Calculations on Li-Ti co-doped h-BN-like GaN (2.08% Li, 4.17% Ti of cation sites), constrained to be planar (fully relaxed, single Ga₄₅Ti₂LiN₄₈ SQS) with r2SCAN+rVV10 yield an effective coordination of N atoms of 3.6 and a mean bond length around N of 1.942 Å.